Calculated properties

| Compound | Space group | Method | ΔEf [eV atom⁻¹] |
|---|---|---|---|
| CdGa₄P₄Se | R3m | DFT-PBEsol | -0.4 |